Computed values

We ran DFT-r2SCAN on the (111) surface of PrEuRuH6 [F-43m] and found that its γ_surf is 0.71 J m⁻².